Nb4TeS7 [P3m1] by vdW-DF3-opt2 -> density of electronic states g(E) within roughly 0.4 eV on either side of the Fermi level 0.549 states/eV per atom